First-principles data

PET-OMat-S (machine-learned potential) run on La₅Cu₄Al intermetallic (space group P4/mmm) finished: min. optical phonon freq. at Γ (imag. as negative) = 30.25 cm-1
r2SCAN meta-GGA run on SrAg₃Al₂ intermetallic (space group P6/mmm), +1.5% uniaxial strain along [0001] finished: V/N = 20.8 A^3/atom